Computed values

We ran LDA on Ga3Fe4Ge [P4/mmm] and found that its density of states within about 0.2 eV of the Fermi level is 1.080 states/eV per atom, its spin polarisation near the Fermi level is -38.87 % and its largest spin moment on one atom is 0.596 μB. When Mn2Fe3Co2Ni3 [P4/mmm] is calculated with GGA-PBEsol, the formation energy is -0.01 eV per atom. We ran r²SCAN+D3(BJ) on C2H8ClN5O [P-1] (at 6 GPa) (remark: doubtful: the cell isn't fully relaxed) and found that its theoretical smallest direct gap is 4.548 eV. We ran PET-OMAD-S (machine-learned potential) on Pb3BeS4 [I-42m] and found that its lowest optical phonon at the zone centre (negative if imaginary) is -50.96 cm⁻¹. We ran LDA on MgLi2SiS4 [Aem2] and found that its volume is 19.5 Å³ per atom. When ordered Si0.5Ge2.5N4 [Pm] (+3.6% [001]/[010] shear strain) is calculated with GGA-PBEsol, the theoretical smallest direct gap is 2.364 eV. We ran r²SCAN on IrHgF6 [R-3] and found that its largest spin moment on one atom is 0.601 μB. When Al4CuPtCaSr [C2] (ordered C2 structure) is calculated with HSE (remark: doubtful: it includes the strain energy of another functional's geometry), the energy relative to the Amm2 order is 4.510 meV/atom. We ran PBEsol+D3(BJ) on Al4TeSe2S [P3m1] (remark: doubtful: it includes the strain energy of another functional's geometry) and found that its formation energy is -0.58 eV per atom. We ran optB88-vdW on Hf4Se2TeS5 [Cm] (remark: doubtful) and found that its hole mass (harmonic mean over directions) is 0.309 m_e. We ran PET-OMat-S (machine-learned potential) on Au5V4Nb [P4/mmm] (remark: without LO-TO splitting) and found that its highest zone-center phonon is 210 cm⁻¹. We ran HSE on ZnSe (zinc monoselenide) [I-43m] and found that its onset of strong absorption (10 per μm) is 3.765 eV, its reflectance at 589 nm is 16.53 %, its refractive index at 589 nm is 2.370, its extinction coefficient at 589 nm is 0.000, its refractive index at 193 nm is 2.776 and its extinction coefficient at 193 nm is 1.708. Experiment gives ZnSe (F-43m) a refractive index of 2.4 (at 2500 nm). When Pd2FeZr [I4/mmm] is calculated with PBEsol+SOC, the theoretical band gap is 0.00 eV. We ran r²SCAN on Cr2ZrTi2CN4 [Imm2] and found that its lattice constant a is 3.056 Å, its lattice constant b is 4.319 Å, its lattice constant c is 15.17 Å, its density is 5.954 g/cm³ and its mean distance to the nearest neighbour is 2.114 Å. When Co3Ti2Si [P63/mmc] is calculated with HSE, the density of states within about 0.4 eV of the Fermi level is 0.553 states/eV per atom, the shear modulus (Hill average) is 84.12 GPa, the Young's modulus (Hill average) is 224.5 GPa, the elastic constant C11 is 420.2 GPa, the elastic constant C12 is 93.68 GPa and the elastic constant C13 is 147.0 GPa. We ran GGA-PBEsol on Bi3Cd4Na [P4/mmm] and found that its density of states within about 0.2 eV of the Fermi level is 0.407 states/eV per atom, its elastic constant C11 is 47.57 GPa, its elastic constant C12 is 13.81 GPa, its elastic constant C13 is 28.48 GPa, its elastic constant C33 is 68.73 GPa and its elastic constant C44 is -7.37 GPa.